According to rev-vdW-DF2, the reaction Al(CH3CH(CH2)CH3)2I* → Al(CH3CH(CH2)CH3)I* + CH3CH(CH2)CH3* on Al/Cu-terminated η2-CuAl(001) (axes b < c < a) (remark: this method missed its lab check; no saddle was found on the path) has an energy barrier of the proposed pathway from the adsorbed reactant of 0.05 eV and a peak energy of the proposed reaction pathway with respect to the gaseous reactant of -1.92 eV.
At the harmonic transition-state theory on RPBE//rev-vdW-DF2 level, the TaBr5* + H* → TaBr4* + HBr* step on Al-terminated Al3Ta(110) bearing a H precoverage of 17.2 atoms per nm² (1.4 nm² surface supercell) (remark: the surface itself rearranges; the layer rearranges into a higher form than its reference, and a lower one may exist; it may split as it lands; the barrier may be too high, as the path starts above the reactants' lowest state; close to its periodic image, so may depend on the cell's size; the search may have missed a lower arrangement of the layer; may include a further rebuilding of the surface; the path's real top is probably higher; only an estimate, as no saddle converged; may be too fast, as any rise to the separated fragments isn't counted) shows a log10 of the forward rate constant in s⁻¹ at 200 °C, per site at unit coverages of -25.0, a log10 of the forward rate constant in s⁻¹ at 300 °C, per site at unit coverages of -18.3 and a log10 of the forward rate constant in s⁻¹ at 400 °C, per site at unit coverages of -13.6.
At the HSE06 level, bismuth-site titanium (Ti(Bi)) in rhombohedral Bi2Te3 (using elemental reference phases for the atomic chemical potentials) (remark: a hybrid suits this metal reservoir poorly; not checked against measurements) shows a defect formation enthalpy with the Fermi energy at midgap of -1.44 eV, a stable charge state q at midgap E_F of 0.00 e, an E_f(q = +1, E_F = E_VBM) of -1.64 eV and an E_f(q = 0, E_F = E_VBM) of -1.44 eV.
At the HISS level, O interstitial near the Si(111) interface with SiO2 (9.0 Å into the Si from interface 2, bonded to 2 Si at charge 0, Fermi level at the VBM of Si, against O2 molecules) (remark: one site in one model; not checked against measurements) shows a ΔE_f, charge state 0 of -2.88 eV.
According to r2SCAN, O-vacancy defect near the interface of an amorphous La2O3 film on amorphous SiO2 (a-La2O3 side, 0.8 Å from interface 2, local coordination 3 La + 1 Si, Fermi level at the valence band maximum of a-La2O3, O2 molecule reference) (remark: one site in one model; not checked against measurements) has a ΔE_f, charge state 0 of 5.89 eV.
At the HISS level, O-vacancy defect near the interface of an amorphous ZrO2 film on amorphous SiO2 (d = 1.3 Å from interface 2 into a-ZrO2, local coordination 3 × Zr) (remark: one site in one model; shallow levels aren't counted; the defect moves or rebonds away from this site; a nearby site is lower; a lower state of another sort isn't counted; a lower structure may be missing) shows an equilibrium charge state for E_F = E_VBM of a-ZrO2 of 2 e and a q(E_F = E_CBM), a-ZrO2 of 0.00 e.
At the TASK on r²SCAN+rVV10 geometries level, 2H-WSe2 (P63/mmc) with Sn on 4.17% of the W sites (6.7×10²⁰ cm⁻³) (bulk layered crystal, periodic array of neutral dopants, at the undoped r2SCAN+rVV10 lattice, site symmetry -6m2, no spin-orbit coupling) (remark: not checked against measurements) shows a calculated undoped host band gap of 1.395 eV.
At the r²SCAN molecular dynamics level, one impact of a neutral 25 eV Ar atom on uncovered Ru(0001) substrate (incident at 90° to the surface plane, undeflected path 0.77 and 1.30 Å from Ru atoms at the top and 2.0 Å below it, respectively, target temperature 0 K, depth increasing inward from the highest host atom) (remark: one trajectory, not a mean) shows a change in potential energy ΔU at t = 147.8 fs of 8.41 eV and a change in potential energy ΔU at t = 273.8 fs of 5.34 eV.
According to r²SCAN+rVV10, the reaction N-AlH2(NMe3)* + NH3 → N-AlH(NH2)(NMe3)* + H2 (co-reactant's ligand exchange; following N-H* + AlH3(NMe3) → N-AlH2(NMe3)* + H2; the grafted Al is bonded to one N and two NH2 of the surface) on (10-10) face of AlN with all outermost Al singly NH2-terminated and all outermost N singly H-terminated (0.93 nm² surface cell) (remark: other bonds change too) has a length of the newly formed Al–N bond in the product of 1.85 Å.
According to rev-vdW-DF2//r²SCAN+rVV10, the etch step (*Ge)2GeCl2 + Cl(g) → (*Ge)GeCl3 + *Ge• (Cl• breaking the Ge-Ge back bond; once the site has reacted with 1 HCl) on (111) surface of germanium with one H atop every top-layer Ge atom (surface unit cell of 1.25 nm²) (remark: not checked against measurements; its electronic state is in doubt; without the halogen atom's spin-orbit coupling) has an energy change from the separated reactants to the product of -2.02 eV.
According to vdW-DF2, CF2 adsorbed on bare Ag(111) (coverage 0.87 per nm², intact) (remark: the same calculation in r2SCAN+rVV10 missed its lab check) has a ΔE_ads (negative means binding) of -0.55 eV.
At the r2SCAN level, a Ga atom (with a share of the trapped electrons; neighbours O at 1.90, 1.91 and 1.95 Å; nearest metal Ga at 2.50 Å; 1.36 Å from the defect) at an O vacancy (charge 0; the missing O was bonded to 3 Ga; nearest metals Ga at 1.4 Å, Ga at 1.8 Å, Ga at 2.2 Å, Ga at 3.4 Å and Ga at 3.4 Å) in amorphous In-Ga oxide (In:Ga = 1:5) (remark: a learned potential made the glass) shows an additional s electron count in the atom's sphere compared with its defect-free value of 0.12.
At the TASK level, H at an interstitial site near the interface between (001)-oriented bixbyite In2O3 and an amorphous Al2O3 overlayer (bixbyite In2O3, d = 2.3 Å from interface 1, coordinated by 1 O for q = +1 and by 2 In for q = -1) (remark: one site in one model; one charge is only metastable; its depth differs with its charge; the same calculation in HSE06 missed its lab check) shows a position of the +1/-1 defect level above the bixbyite In2O3 valence band maximum of 2.78 eV.
At the ωB97X-D3(BJ) level, the gas-phase protolysis Ti(N(CH3)2)4 + H2O2 → Ti(N(CH3)2)3(OOH) + HN(CH3)2 shows a r(Ti–N) of the reacting bond in the first reactant of 1.90 Å, a Mayer bond order of the reacting Ti-N bond in the first reactant of 0.96, a Hirshfeld charge of Ti in the first reactant of 0.51 e, a d(H–O) of the reacting bond in the second reactant of 0.97 Å and a second-reactant Mayer bond order for the H–O bond that undergoes reaction of 0.98.
According to RPBE on rescaled rev-vdW-DF2 geometries, outward O diffusion at W(100) (areal density 1.2 O atoms/nm², from the strongest binding site no more than 2.15 Å below the surface to the strongest one on it) (remark: the same calculation in rev-vdW-DF2 missed its lab check) has an energy barrier for the entire pathway, neglecting zero-point vibrational energy of 0.57 eV.
According to TASK on r²SCAN geometries, bulk AlAs (F-43m) in which Si substitutes for 6.25% of the As (N_Si = 1.4×10²¹ cm⁻³) (periodic neutral impurities, r2SCAN lattice of the undoped host, spin-orbit coupling neglected) (remark: not checked against measurements) has a valence band maximum minus Fermi energy for the pristine crystal with an equal number of holes in the rigid-band picture of 0.232 eV and a Fermi-level DOS of the undoped crystal in the rigid-band approximation (RBA) at the same hole density p of 8.8e+21 per eV per cm³.